Hg2ZnTeSe2 (Cmc21) by r²SCAN+rVV10 → net magnetic moment μ 0.00 μB per atom
TaCoB2 (tantalum cobalt boride) (Pnma) by r²SCAN → net magnetic moment μ 0.00 μB per atom
Ge3Te4 (R-3m) by optB86b-vdW → net magnetic moment μ 0.00 μB per atom
B2 CaCd (Pm-3m) by r²SCAN+rVV10 → net magnetic moment μ 0.00 μB per atom
Ba3AlSb3 (barium aluminum antimonide) (Cmce) by r²SCAN → net magnetic moment μ 0.00 μB per atom
Sr-Rh-Cd compound SrRhCd (P2_1/c) by r²SCAN → net magnetic moment μ 0.00 μB per atom
NdMn7O12 (Im-3) by r²SCAN (remark: 4f moments left out) → net magnetic moment μ 1.40 μB per atom
Cs2B12I12 (R-3) by r²SCAN → net magnetic moment μ 0.00 μB per atom
MgBe2N2 (magnesium beryllium nitride) (P-3m1) by r²SCAN → net magnetic moment μ 0.00 μB per atom
GdV2O4 (gadolinium vanadium oxide) (I4_1/amd) by r²SCAN → net magnetic moment μ 0.00 μB per atom
Li3FeSi2O7 (P6_3) by r²SCAN → net magnetic moment μ 0.13 μB per atom
Zr-Mo compound Zr5Mo (C2/m) by r²SCAN → net magnetic moment μ 0.00 μB per atom
α-Co3Sn2 by r²SCAN → net magnetic moment μ 0.83 μB per atom
Ti6Fe7Al17 (Fm-3m) by r²SCAN → net magnetic moment μ 0.06 μB per atom
Ca3Si4 (calcium silicide) (P6_3/m) by r²SCAN → net magnetic moment μ 0.00 μB per atom
LiSbS (P4/nmm) by r²SCAN → net magnetic moment μ 0.00 μB per atom
In2BiAs (indium bismuth arsenide) (I-42d) by r²SCAN → net magnetic moment μ 0.00 μB per atom
GaZrN2 (gallium zirconium nitride) (P4/mmm) by r²SCAN → net magnetic moment μ 0.00 μB per atom
Ti5Si4 (titanium silicide) (P4_12_12) by r²SCAN → net magnetic moment μ 0.00 μB per atom
Fe6GeB2 (Immm) by r²SCAN → net magnetic moment μ 1.59 μB per atom
m-lanthanum niobate by r²SCAN → net magnetic moment μ 0.00 μB per atom
Rb3SbSe3 (P213) by r²SCAN → net magnetic moment μ 0.00 μB per atom
Na2GaH5 (sodium gallium hydride) (I4_1/amd) by r²SCAN → net magnetic moment μ 0.00 μB per atom
LiAlGeS4 (I-4) by r²SCAN → net magnetic moment μ 0.00 μB per atom